- BeHgO<sub>2</sub> in P2<sub>1</sub>: r2SCAN+rVV10 formation energy -1.66 eV per atom
- AlCs<sub>4</sub>In<sub>3</sub>P<sub>8</sub>Si<sub>2</sub> in P222: r2SCAN+rVV10 density 3.86 g/cm³, energy above competing phases 47 meV/atom, cohesive energy 3.44 eV/atom
- Sr3LaAsSe3 in I-43m, (100) surface: r2SCAN+rVV10 surface energy 0.55 J/m²
- O<sub>13</sub>Re<sub>2</sub>W<sub>2</sub> (001) surface in C2: HSE06, as a correction to r2SCAN+U+rVV10 ionisation energy by HSE06 9.64 eV, electron affinity by HSE06 at the most stable face 5.77 eV
- B<sub>2</sub>Ba<sub>2</sub>O<sub>6</sub>Zn in C2/m: r2SCAN meta-GGA net magnetic moment 0.00 μB per atom
- CaNaO<sub>4</sub>Sb in Pbcn: derived from HSE06, and from the study of self-trapping (r2SCAN, with the carrier's self-interaction removed) computed band gap less the depth of the self-trapped hole's level 1.51 eV
- GaN<sub>3</sub>Sr<sub>3</sub> in P2<sub>1</sub>/c: r2SCAN+rVV10 density 5.19 g/cm³, energy above competing phases 27 meV/atom, cohesive energy 4.16 eV/atom [experiment: GaN3Sr3 (hexagonal, P63/m): density 4.616 g/cm³ (235 K, calculated from X-ray cell)]
- vacancy-ordered double perovskite cesium hexaiodostannate: HSE06 hybrid DFT computed band gap 0.77 eV
- Na7AgSi8O8N8 in P1: r2SCAN+rVV10 hole self-trapping energy 0.87 eV, depth of the self-trapped hole's level 2.01 eV
- Cu2Be3B in R-3m, (11-23) surface: DFT (PBEsol) work function 4.73 eV
- Ba4AgMo5O20 in P-1: r2SCAN+U volume 16.2 Å³ per atom
- Ba<sub>4</sub>IrO<sub>7</sub> in P-1: r2SCAN meta-GGA volume 18.2 Å³ per atom